DFT results

corundum (alumina), V_Al–C_Al pair, charge -3, C3 symmetry, atom: the defect's C, with 3 O as neighbours by r²SCAN => single-atom (Einstein) wavenumber (stiffest axis, with all other atoms held) 990 cm-1, single-atom (Einstein) wavenumber (middle axis, with all other atoms held) 988 cm-1, single-atom (Einstein) wavenumber (softest axis, with all other atoms held) 662 cm-1
bare W(110) versus amorphous SiO2 with 4.1 OH per nm², initial uptake of tetrakis(ethylmethylamido)hafnium after the inhibitor acetylacetone (enol) (100 Pa; a full layer wherever it stays), precursor at 10 Pa by transition-state theory on optB88-vdW//r2SCAN+rVV10 (no better than guessing on published processes) (remark: r2SCAN+rVV10 missed its lab check on sticking probabilities; first steps on ideal surfaces, not a film's selectivity; one patch of a glass that a learned potential made; the slab has a lower form; this approach missed its lab check on selectivity; uptake on SiO2 may be too high) => log10 of the uptake rate on W(110) over that on SiO2 (150 °C) -23.2, log10 of the uptake rate on W(110) over that on SiO2 (250 °C) -20.9, log10 of the uptake rate on W(110) over that on SiO2 (350 °C) -19.3
gas-phase dissociation Zn(O2CH)2⁺ (rearranged) → Zn(O2CH)⁺ + O2CH by ωB97M-V//ωB97X-D3(BJ) (remark: not checked against measurements) => dissociation energy at 0 K 2.27 eV
isolated neutral Si–Cd atom pair, lowest state found, head-on (180° c.m. scattering), c.m. energies by scalar-relativistic r2SCAN (remark: not checked against measurements) => distance of closest approach (at 1 eV) 1.946 Å, distance of closest approach (at 3 eV) 1.799 Å, distance of closest approach (at 10 eV) 1.555 Å, distance of closest approach (at 30 eV) 1.291 Å, distance of closest approach (at 100 eV) 1.015 Å, distance of closest approach (at 300 eV) 0.786 Å